Computed values

rhombohedral KNbO3 [R3m], -4.5% biaxial strain in the (11-20) plane, other dimensions held
functional: r²SCAN+D3(BJ)
remark: doubtful
hole eff. mass (directional harmonic avg.): 1.387 m_0

Hg1 S2 Te1 Zn2 [Imm2, No. 44]
functional: MACE-MPA-0 (machine-learned potential)
G_VRH: 19.17 GPa
polycrystalline Young's modulus (Hill): 50.87 GPa
νH: 0.327
longitudinal acoustic velocity (polycrystalline average): 3.576 km s⁻¹
transverse elastic wave velocity in the polycrystal: 1.814 km s⁻¹
Debye temperature derived from elastic moduli: 207.4 K

CaSn2S3 [P-3m1]
functional: HISS
softest optical mode frequency at q = 0 (negative if unstable): -39.71 cm^-1

orthorhombic calcium zirconate [Pnma, No. 62]
functional: GW (G0W0@HSE06)
theoretical minimum direct band gap: 6.349 eV